## InAl4BiSb4 [No. 156]
r2SCANh results
E_form: -0.2 eV atom⁻¹

## ordered HfGe0.5Si0.5Te [No. 49]
r2SCAN meta-GGA results
E_form: -0.8 eV atom⁻¹

## Lu7ThV5Re2OsB32 [Pm]
r2SCAN meta-GGA results
E_form: -0.8 eV atom⁻¹

## SrTeO3 [P21/c]
HSE06 hybrid DFT results
E_form: -1.9 eV atom⁻¹

## AgIr3O8 [No. 3]
r2SCAN meta-GGA results
E_form: -0.7 eV atom⁻¹

## GaHf2(CN2)N3 [No. 187]
r2SCAN meta-GGA results
E_form: -1.0 eV atom⁻¹

## ZnSn2Br6 [No. 8]
r2SCAN meta-GGA results
E_form: -0.9 eV atom⁻¹

## SrTa4O8 [No. 160]
r2SCAN meta-GGA results
E_form: -2.6 eV atom⁻¹

## Co3CrO6 [No. 146]
r2SCAN meta-GGA results
E_form: -1.6 eV atom⁻¹

## Mn2ZnAl6Sb6Te3 [No. 146]
r2SCANh results
E_form: -0.4 eV atom⁻¹

## CsAgIn2Te4 [No. 15]
r2SCAN+rVV10 results
E_form: -0.6 eV atom⁻¹

## CoAlB2O6 [No. 15]
r2SCAN+U results
E_form: -2.5 eV atom⁻¹

## CaPb2SnSe4 [No. 123]
r2SCAN+rVV10 results
E_form: -1.0 eV atom⁻¹

## LiMg3PtAg3 [No. 166]
r2SCAN+rVV10 results
E_form: -0.3 eV atom⁻¹

## ordered Hf2In0.5Ga0.5C [No. 51]
r2SCAN meta-GGA results
E_form: -0.8 eV atom⁻¹

## Y2ScCu15 [No. 191]
r2SCAN meta-GGA results
E_form: -0.2 eV atom⁻¹

## PbTi3O7 [No. 119]
r2SCANh results
E_form: -2.9 eV atom⁻¹

## Be12BC5 [No. 164]
r2SCAN meta-GGA results
E_form: -0.2 eV atom⁻¹

## SnTe [P63mc]
r2SCAN+rVV10 results
E_form: -0.1 eV atom⁻¹
experiment: SnTe (Fm-3m): formation enthalpy = -61.3 kJ/mol (298 K)

## TiWB2 [Amm2]
r2SCAN meta-GGA results
E_form: -0.8 eV atom⁻¹

## LiBaAgSiTe4 [No. 82]
HSE06+D3 results
E_form: -0.8 eV atom⁻¹

## SrBr2·6H2O [P321]
r2SCAN+rVV10 results
E_form: -1.3 eV atom⁻¹
experiment: formation enthalpy = -2528 kJ/mol for SrBr2(H2O)6, or -1.248 eV/atom (298.15 K)

## ZrIBr [Pnnm]
r2SCAN meta-GGA results
E_form: -1.2 eV atom⁻¹

## scandium(III) oxide [No. 38]
r2SCAN meta-GGA results
E_form: -3.7 eV atom⁻¹
experiment: Sc2O3 (Ia-3): formation enthalpy = -1870 kJ/mol

## CdAlAsTe [P3m1]
HSE06 hybrid DFT results
E_form: -0.5 eV atom⁻¹

## Li2YCu2Te4 [No. 164]
optB86b-vdW results
E_form: -0.8 eV atom⁻¹

## Ag4Au3Zn [No. 123]
r2SCAN meta-GGA results
E_form: -0.1 eV atom⁻¹

## ordered W0.75Mo0.25Te0.5Se1.5 [No. 160]
r2SCAN+rVV10 results
E_form: -0.5 eV atom⁻¹

## NbRhGe [No. 189]
r2SCAN+rVV10 results
E_form: -0.6 eV atom⁻¹

## HgAlSbTe [No. 160]
r2SCAN meta-GGA results
E_form: -0.2 eV atom⁻¹

## ThRhPd2 [No. 63]
r2SCAN+rVV10 results
E_form: -0.9 eV atom⁻¹

## MgP4Te [No. 31]
r2SCAN+rVV10 results
E_form: -0.3 eV atom⁻¹